Computed values

| crystal | case | theory | remark | result |
|---|---|---|---|---|
| reduced-density amorphous InGaZnO4 (ρ = 4.75 g cm⁻³) | Zn atom (neighbours O at 1.86, 1.95, 2.00 and 2.18 Å; nearest metal Ga at 2.86 Å; 4.53 Å from the defect) at interstitial H (charge 0; as H on metal; nearest metals Zn at 1.6 Å, In at 2.1 Å, Zn at 3.2 Å, In at 3.5 Å and Ga at 3.6 Å) | HSE06 on r²SCAN geometries | a learned potential made the glass; the structure isn't a minimum in HSE06; this form is never the stable one in HSE06 | s contribution to the local spin moment in the PAW sphere -0.001 electrons; p-electron spin moment of the atom within its PAW sphere 0.001 electrons; net spin of d character in the atom's projector augmented-wave sphere 0.006 electrons |
| non-crystalline Ga-Zn oxide of metal composition Ga:Zn = 1:1 | O atom (neighbours Ga at 1.90 Å (which has 4 O), Ga at 1.91 Å (4 O), Ga at 1.94 Å (3 O); 5.8 Å from the defect) at an O vacancy holding one H (charge 0; as H on metal; the missing O was bonded to 1 Ga and 3 Zn; nearest metals Zn at 2.0 Å, Zn at 2.0 Å, Ga at 2.0 Å, Zn at 2.1 Å and Zn at 3.6 Å) | HSE06 on r²SCAN geometries | a learned potential made the glass; this form is never the stable one in HSE06 | s contribution to the local spin moment in the PAW sphere 0.009 electrons; p-electron spin moment of the atom within its PAW sphere 0.037 electrons |
| In-Ga-Zn oxide (amorphous, 1:3:6 metal atomic ratio) | In atom (neighbours O at 2.08, 2.15, 2.18, 2.24, 2.27 and 2.28 Å; nearest metal Ga at 3.01 Å; 4.54 Å from the defect) at an O vacancy (charge +1; the missing O was bonded to 1 Ga and 3 Zn; nearest metals Zn at 2.1 Å, Zn at 2.2 Å, Zn at 2.5 Å, Ga at 2.5 Å and Ga at 3.1 Å) | LAK on r²SCAN geometries | a learned potential made the glass; this form is never the stable one in HSE06 | s contribution to the local spin moment in the PAW sphere -0.001 electrons; p-electron spin moment of the atom within its PAW sphere -0.001 electrons; net spin of d character in the atom's projector augmented-wave sphere -0.001 electrons |
| amorphous In-Ga-Zn oxide (In:Ga:Zn = 2:1:2) | H atom (neighbours Ga at 1.75 Å (which has 4 O), Ga at 1.87 Å (4 O); nearest O at 2.56 and 2.60 Å) at an O vacancy holding one H (charge 0; as H on metal; the missing O was bonded to 2 In and 1 Ga; nearest metals Ga at 1.6 Å, In at 1.8 Å, In at 3.2 Å, Ga at 3.2 Å and Zn at 3.5 Å) | r2SCAN | a learned potential made the glass; this form is never the stable one in HSE06 | s contribution to the local spin moment in the PAW sphere 0.029 electrons |
| non-crystalline In-Zn oxide of metal composition In:Zn = 1:2 | Zn atom (neighbours O at 1.97, 1.98, 2.03 and 2.11 Å; nearest metal Zn at 2.90 Å; 3.22 Å from the defect) at interstitial H (charge 0; as H on metal; nearest metals Zn at 1.8 Å, Zn at 1.8 Å, In at 3.0 Å, In at 3.1 Å and Zn at 3.2 Å) | HSE06 on r²SCAN geometries | a learned potential made the glass; the structure isn't a minimum in HSE06; this form is never the stable one in HSE06 | s contribution to the local spin moment in the PAW sphere -0.001 electrons; p-electron spin moment of the atom within its PAW sphere -0.001 electrons; net spin of d character in the atom's projector augmented-wave sphere 0.002 electrons |
| amorphous Ga-Zn oxide (Ga:Zn = 5:1) | H atom (neighbours Ga at 1.62 Å (which has 3 O), Zn at 1.79 Å (3 O); nearest O at 2.58 and 2.61 Å) at an O vacancy holding one H (charge 0; as H on metal; the missing O was bonded to 2 Ga and 1 Zn; nearest metals Ga at 1.8 Å, Ga at 2.0 Å, Zn at 2.4 Å, Ga at 3.1 Å and Ga at 3.1 Å) | LAK on r²SCAN geometries | a learned potential made the glass; this form is never the stable one in HSE06 | s contribution to the local spin moment in the PAW sphere 0.002 electrons |